Computed values

crystal & space group & functional & average hole effective mass [m0] \\
\hline
RhTe6Br3 & R-3c & r2SCAN+D4, averaged at 300 K & 0.95 \\